First-principles data

compound	system	functional	remark	result
HCOOH(ads) → HCOO(ads) + H(ads) on Mo(110) at an O precoverage of 6.2 nm⁻²	1.12 nm² cell	optB88-vdW//rev-vdW-DF2	the same calculation in rev-vdW-DF2 missed its lab check on clean surfaces' barriers; the barrier may be too high, as the path starts above the reactants' lowest state	activation barrier for the back reaction starting from separately adsorbed products 1.64 eV; change in transition-state energy from the clean surface, with both energies relative to the gas 0.35 eV
the reaction RuF* → Ru* + F* on Ru(0001) precovered with 11.8 O per nm²	1.02 nm² cell	rev-vdW-DF2	this method missed its lab check on clean surfaces' barriers; the products may have a lower form, or attract; the top lies below the separated reactants or products	activation barrier for the back reaction starting from separately adsorbed products -0.12 eV